We ran DFT (PBE) on Ti₃TaSi₃Ge in Pmm2 and found that its density of states within about 0.2 eV of the Fermi level is 0.601 states/eV per atom.